First-principles data

Within VASP (PBEsol, Makov-Payne), three-coordinate oxygen vacancy neighboring yttrium in a 4 nm HfO2 film with a 3.3 nm SiO2 underlayer is found to have a binding energy of 0.765 eV, a memory window of 3.81 V, a log10 of the retention time in s of 6.53 and a log10 of the erase time in s of -1.68.